| formula | symmetry | case | method | remark | net magnetic moment μ [Bohr magnetons per atom] |
|---|---|---|---|---|---|
| Ru3Ir3Co | R3m | (11-20) surface, 4.0 Å film | r²SCAN | doubtful | 0.2 |
| GaCrSe$_{3}$ | P2$_{1}$/m, no. 11 | - | DFT-LDA | - | 0.6 |